DFT results

Crystal & Space group & System & Functional & Remark & Result \\
\hline
an O vacancy near the interface of Al2O3 on GaN(0001) & - & 1.7 Å into the amorphous Al2O3 from interface 2, the N face, (000-1), of GaN against Al2O3, at a site bonded to 3 Al & hybrid DFT (HSE06) & one site in one model; a metastable level; a lower structure may be missing; this method missed its lab check & trap energy E$_{T}$ − E$_{V}$ for the +2/+1 transition, with respect to the GaN valence band 2.66 eV; thermodynamic transition level (+2/+1), energy below the conduction band edge of GaN 0.55 eV; ε(+2/+1) − E$_{VBM}$, a-Al$_{2}$O$_{3}$ 3.92 eV; separation between the amorphous Al$_{2}$O$_{3}$ conduction-band edge and the +2/+1 trap level, E$_{C}$ − E$_{t}$ 1.52 eV \\
single Rh adatom at a B-type step on Rh(111) with Cu in every other edge site & - & - & transition-state theory on RPBE with PBEsol's prefactor & the same calculation in r2SCAN+rVV10 missed its lab check on barriers; the adatom is metastable, as it's lower once it enters or rearranges the surface; the added element's arrangement is assumed; the prefactor is assumed, and may be tenfold off & exchange rate per path for step descent at 25 °C 5.1e+09 s⁻¹; exchange rate per path for step descent at 100 °C 1.7e+10 s⁻¹; exchange rate per path for step descent at 250 °C 7e+10 s⁻¹ \\
Ni1 Si1 & Pnma & free-standing [100] NW (diameter 1.5 nm), 76 atoms per repeat, as Ni38Si38 & PBEsol on rescaled r2SCAN geometries & this method missed its lab check on elements' work functions & Φ 4.70 eV \\
Si(111), with one H on each top Si atom & - & etch step H2O2(g) → OH (on its neighbour Si) + OH (on the site's own Si), with the surface's Si-Si (the named bond) parted, which frees SiF3(OH) (the first reaction of H2O2 near the Si-Si back bond of (*Si)SiF3; once the site has reacted with 2 HF), 1.15 nm² cell & transition-state theory on rev-vdW-DF2//r2SCAN+rVV10 & r2SCAN+rVV10 missed its lab check on barriers; another bond may react more easily & log10 of the rate per empty site in s⁻¹ for gas-phase reactant at 1 Torr crossing the barrier at 25 °C -4.5; log10 of the rate per empty site in s⁻¹ for gas-phase reactant at 1 Torr crossing the barrier at 250 °C -1.8; log10 of the rate per empty site in s⁻¹ for gas-phase reactant at 1 Torr crossing the barrier at 600 °C -0.1; log10 of the rate constant (s⁻¹) from the adsorbed state at 25 °C 2.4; log10 of the rate constant (s⁻¹) from the adsorbed state at 250 °C 6.5 \\